{"formula": "low-density a-InGaZnO4 model with ρ = 4.75 g·cm⁻³", "case": "nearest metal to an H on metal at an O vacancy holding one H (charge -1; with two electrons trapped on metals)", "xc": "r2SCAN ΔSCF", "remark": "not checked against measurements; a learned potential made the glass; without the cell's charged background, about 0.2 eV higher per unit of positive charge; some sites may ionize in a larger cell; most sites are probably less stable than at charge +1", "Zn 2p XPS binding-energy shift from the element's average in the defect-free film (mean over 4 Zn-occupied sites) [eV]": -0.16, "Zn 2p BE shift vs. the defect-free film's Zn mean (lowest of 4 Zn sites) [eV]": -0.75, "Zn 2p chemical shift with respect to the average Zn 2p binding energy in the defect-free film, highest of 4 sites where that atom is zinc [eV]": 0.33}